DFT results

When LiSbS2 (space group Pnma) (at a pressure of 3 GPa) is calculated with M08-HX, the lowest photon energy hν with α ≥ 10 μm⁻¹ is 5.105 eV, the reflectivity at 589 nm is 18.08 %, the refractive index at 589 nm is 2.479, the imaginary refractive index (589 nm) is 0.000, the refractive index at 193 nm is 3.568 and the imaginary refractive index (193 nm) is 1.721.
We ran HSE06 on ordered Ag2Cd0.5Hg0.5Br4 (space group Amm2) and found that its lowest photon energy hν with α ≥ 10 μm⁻¹ is 3.796 eV, its reflectivity at 589 nm is 12.06 %, its refractive index at 589 nm is 2.064, its imaginary refractive index (589 nm) is 0.000, its refractive index at 193 nm is 2.027 and its imaginary refractive index (193 nm) is 0.486.
We ran r2SCAN on ZrCaO3 (space group P4/mbm) and found that its lowest photon energy hν with α ≥ 10 μm⁻¹ is 4.762 eV, its reflectivity at 589 nm is 12.82 %, its refractive index at 589 nm is 2.115, its imaginary refractive index (589 nm) is 0.000, its refractive index at 193 nm is 2.687 and its imaginary refractive index (193 nm) is 1.063. Experimentally, ZrCaO3 (orthorhombic perovskite, Pnma) has a refractive index of 2.05 (at 589 nm, least principal value).
When Hf2Lu2O7 (space group C2/m) is calculated with PBEsol, the lowest photon energy hν with α ≥ 10 μm⁻¹ is 5.415 eV, the reflectivity at 589 nm is 11.61 %, the refractive index at 589 nm is 2.034, the imaginary refractive index (589 nm) is 0.000, the refractive index at 193 nm is 2.563 and the imaginary refractive index (193 nm) is 0.866.
When CuAlBaS3 (space group Cmcm) is calculated with PBEsol, the lowest photon energy hν with α ≥ 10 μm⁻¹ is 2.367 eV, the reflectivity at 589 nm is 28.33 %, the refractive index at 589 nm is 3.262, the imaginary refractive index (589 nm) is 0.199, the refractive index at 193 nm is 2.455 and the imaginary refractive index (193 nm) is 2.108.
When BiCs4AsO5 (space group Cm) (lattice parameters set to Cs4BiSbO5 values) is calculated with DD-RSH-CAM, the lowest photon energy hν with α ≥ 10 μm⁻¹ is 4.979 eV, the reflectivity at 589 nm is 7.245 %, the refractive index at 589 nm is 1.737, the imaginary refractive index (589 nm) is 0.000, the refractive index at 193 nm is 2.136 and the imaginary refractive index (193 nm) is 0.427.
We ran DD-PBE0 on PtN2O2 (space group R-3m) and found that its lowest photon energy hν with α ≥ 10 μm⁻¹ is 4.069 eV, its reflectivity at 589 nm is 14.10 %, its refractive index at 589 nm is 2.202, its imaginary refractive index (589 nm) is 0.000, its refractive index at 193 nm is 1.997 and its imaginary refractive index (193 nm) is 1.719.
When InMg2SbO6 (space group R3) is calculated with sX-LDA, the lowest photon energy hν with α ≥ 10 μm⁻¹ is 4.759 eV, the reflectivity at 589 nm is 9.207 %, the refractive index at 589 nm is 1.871, the imaginary refractive index (589 nm) is 0.000, the refractive index at 193 nm is 2.072 and the imaginary refractive index (193 nm) is 0.511.
We ran rev-vdW-DF2 on AuCN (space group P6mm) and found that its lowest photon energy hν with α ≥ 10 μm⁻¹ is 1.744 eV, its reflectivity at 589 nm is 24.95 %, its refractive index at 589 nm is 2.837, its imaginary refractive index (589 nm) is 0.632, its refractive index at 193 nm is 1.871 and its imaginary refractive index (193 nm) is 1.532.
We ran rMGGAC on ordered Cs0.5K0.5O4Br0.5Cl0.5 (space group R3m) and found that its lowest photon energy hν with α ≥ 10 μm⁻¹ is 6.613 eV, its reflectivity at 589 nm is 4.882 %, its refractive index at 589 nm is 1.567, its imaginary refractive index (589 nm) is 0.000, its refractive index at 193 nm is 1.919 and its imaginary refractive index (193 nm) is 0.017.
We ran B3PW91 on Cu2CdSiTe4 (space group C2) and found that its lowest photon energy hν with α ≥ 10 μm⁻¹ is 2.291 eV, its reflectivity at 589 nm is 31.88 %, its refractive index at 589 nm is 3.570, its imaginary refractive index (589 nm) is 0.281, its refractive index at 193 nm is 2.272 and its imaginary refractive index (193 nm) is 2.307.
When AuAgSiSSe2 (space group P2_1) is calculated with HSE06 (remark: doubtful: the cells may differ in a second way, such as a distortion that only some of them made, so their differences needn't come from the stated change), the lowest photon energy hν with α ≥ 10 μm⁻¹ is 3.631 eV, the reflectivity at 589 nm is 16.49 %, the refractive index at 589 nm is 2.368, the imaginary refractive index (589 nm) is 0.000, the refractive index at 193 nm is 1.926 and the imaginary refractive index (193 nm) is 1.514.
We ran r2SCAN on TlSnAgS3 (space group Cmcm) (-1.6% (001) biaxial strain) and found that its lowest photon energy hν with α ≥ 10 μm⁻¹ is 1.818 eV, its reflectivity at 589 nm is 37.63 %, its refractive index at 589 nm is 4.040, its refractive index at 193 nm is 1.503 and its imaginary refractive index (193 nm) is 1.846.
When TlScSe2O8 (space group P-3m1) is calculated with r2SCAN, the lowest photon energy hν with α ≥ 10 μm⁻¹ is 5.092 eV, the reflectivity at 589 nm is 8.757 %, the refractive index at 589 nm is 1.841, the imaginary refractive index (589 nm) is 0.000, the refractive index at 193 nm is 1.875 and the imaginary refractive index (193 nm) is 0.793.
We ran r2SCAN on Pb3CdSe4 (space group Amm2) (at 4 GPa) and found that its lowest photon energy hν with α ≥ 10 μm⁻¹ is 1.701 eV, its reflectivity at 589 nm is 48.41 %, its refractive index at 193 nm is 1.160 and its imaginary refractive index (193 nm) is 1.978.
When SrCaSb4O8 (space group Cm) is calculated with r2SCAN+D3(BJ), the lowest photon energy hν with α ≥ 10 μm⁻¹ is 3.592 eV, the reflectivity at 589 nm is 13.92 %, the refractive index at 589 nm is 2.190, the imaginary refractive index (589 nm) is 0.000, the refractive index at 193 nm is 1.902 and the imaginary refractive index (193 nm) is 1.110.
We ran r2SCAN+D3(BJ) on WSBr4 (space group P-1) and found that its lowest photon energy hν with α ≥ 10 μm⁻¹ is 1.749 eV, its reflectivity at 589 nm is 28.95 %, its refractive index at 589 nm is 2.893, its imaginary refractive index (589 nm) is 1.063, its refractive index at 193 nm is 1.981 and its imaginary refractive index (193 nm) is 0.868.
We ran PBEsol on Zn5HgS5Se (space group P3m1) (uniaxial ε_[0001] = -2.4%, ε⊥ = 0) and found that its lowest photon energy hν with α ≥ 10 μm⁻¹ is 3.072 eV, its reflectivity at 589 nm is 23.46 %, its refractive index at 589 nm is 2.864, its imaginary refractive index (589 nm) is 0.191, its refractive index at 193 nm is 2.399 and its imaginary refractive index (193 nm) is 1.995.
When ordered Hf0.5Zr0.5SiC2 (space group P3m1) is calculated with HLE17, the lowest photon energy hν with α ≥ 10 μm⁻¹ is 1.355 eV, the reflectivity at 589 nm is 28.70 %, the refractive index at 589 nm is 2.919, the imaginary refractive index (589 nm) is 1.008, the refractive index at 193 nm is 2.581 and the imaginary refractive index (193 nm) is 2.115.
We ran r2SCAN on ordered In0.6Al0.4P (space group R3m) and found that its lowest photon energy hν with α ≥ 10 μm⁻¹ is 2.853 eV, its reflectivity at 589 nm is 29.60 %, its refractive index at 589 nm is 3.381, its imaginary refractive index (589 nm) is 0.125, its refractive index at 193 nm is 1.527 and its imaginary refractive index (193 nm) is 2.746.
We ran PBEsol on TiLi2Ag2S4 (space group I-42m) and found that its lowest photon energy hν with α ≥ 10 μm⁻¹ is 2.200 eV, its reflectivity at 589 nm is 31.69 %, its refractive index at 589 nm is 3.549, its imaginary refractive index (589 nm) is 0.299, its refractive index at 193 nm is 2.041 and its imaginary refractive index (193 nm) is 0.999.
When HfAl2MgO6 (space group P-3m1) is calculated with HSE06+D3(BJ), the lowest photon energy hν with α ≥ 10 μm⁻¹ is 6.646 eV, the reflectivity at 589 nm is 8.008 %, the refractive index at 589 nm is 1.789, the imaginary refractive index (589 nm) is 0.000, the refractive index at 193 nm is 2.053 and the imaginary refractive index (193 nm) is 0.119.
When GaZn2AgO4 (space group Aem2) is calculated with PBEsol (remark: doubtful: it relaxed to a cell whose proportions differ from the given one's by over 8%), the lowest photon energy hν with α ≥ 10 μm⁻¹ is 2.295 eV, the reflectivity at 589 nm is 14.96 %, the refractive index at 589 nm is 2.157, the imaginary refractive index (589 nm) is 0.423, the refractive index at 193 nm is 2.083 and the imaginary refractive index (193 nm) is 0.736.
When hexagonal LiO (space group P63/mmc) (-1.5% uniaxial strain along [1-100]) is calculated with HSE06, the lowest photon energy hν with α ≥ 10 μm⁻¹ is 7.014 eV, the reflectivity at 589 nm is 5.582 %, the refractive index at 589 nm is 1.619, the imaginary refractive index (589 nm) is 0.000, the refractive index at 193 nm is 1.784 and the imaginary refractive index (193 nm) is 0.103.